Computed values

| Formula | Space group | Functional | Spin-splitting energy ΔE (VB) [meV] | Valence-band spin-splitting coefficient α [eV Å] | Conduction-band spin splitting [meV] |
|---|---|---|---|---|---|
| C12H18Br4 | Cc, No. 9 | r2SCAN + SOC | 10 | 0.08 | 6 |